Calculated properties

r2SCAN+U shifted to the HSE06 gap run on TiUF₆ (Immm) finished: refractive index at 589 nm = 0.33
r2SCAN+U+rVV10 shifted to the HSE06 gap run on GaCrF3 (P-1) finished: refractive index at 589 nm (at 36° from a) = 1.89, refractive index at 589 nm (at 36° from c) = 1.93, refractive index at 589 nm (at 49° from b) = 5.80
r2SCAN shifted to the HSE06 gap run on RhBa₂OF₆ (Cc) finished: refractive index at 589 nm = 1.80
r2SCAN shifted to the HSE06 gap run on OsTl₃K₃O₈ (C2/m) finished: refractive index at 589 nm = 1.67
r2SCAN+U shifted to the HSE06 gap run on MoCaO₃ (P2₁/c) finished: refractive index at 589 nm = 2.71
r2SCAN+rVV10 shifted to the HSE06 gap run on AgS2 (C2/m) finished: refractive index at 589 nm = 2.76
r2SCAN+U shifted to the HSE06 gap run on TiBa₂O₃F (P4/nmm) finished: refractive index at 589 nm (across c) = 2.10, refractive index at 589 nm (along c) = 2.20
r2SCAN+rVV10 shifted to the HSE06 gap run on VTe (P4/nmm) finished: refractive index at 589 nm (across c) = 6.02, refractive index at 589 nm (along c) = 3.56
r2SCAN shifted to the HSE06 gap run on K₂ClF₆ (C2/m) finished: refractive index at 589 nm = 3.60
r2SCAN+rVV10 shifted to the HSE06 gap run on CuRb₂Br₇ (I4/mmm) finished: refractive index at 589 nm = 1.67
r2SCAN+U shifted to the HSE06 gap run on CuCr3O8 (C2/m) finished: refractive index at 589 nm (at 38° from a) = 2.32, refractive index at 589 nm (along b) = 2.55, refractive index at 589 nm (at 35° from c) = 2.63
r2SCAN+rVV10 shifted to the HSE06 gap run on C₁₂H₁₂FeO₆ (P2₁/c) finished: refractive index at 589 nm = 1.09
r2SCAN+rVV10 shifted to the HSE06 gap run on C₃₄H₃₈N₄O₂ (P1̄) finished: refractive index at 589 nm = 1.17
r2SCAN shifted to the HSE06 gap run on K4Ru2OF10 (I4/mmm) finished: refractive index at 589 nm = 2.48
r2SCAN shifted to the HSE06 gap run on OsRbO₃ (P6₃/mmc) finished: refractive index at 589 nm = 3.28, birefringence at 589 nm = 3.791
r2SCAN+U+rVV10 shifted to the HSE06 gap run on FeCl₆ (P1̄) finished: refractive index at 589 nm = 2.57, birefringence at 589 nm = 1.787